First-principles data

Al₆Te₂Se₃S (space group P3m1), +1% biaxial strain in the (0001) plane
functional: TM
directionally averaged hole effective mass (harmonic mean): 0.359 mₑ